Simulation summary

DD-RSH-CAM predicts that substitutional gallium on the silicon site in zinc blende GeSi has a dNN(Ga–Ge) at q = 0 of 2.42 Å, a displacement of Ga from the lattice site in charge state 0 of 0.01 Å, a dNN(Ga–Ge) at q = -1 of 2.42 Å and a displacement of Ga from the lattice site in charge state -1 of 0.01 Å.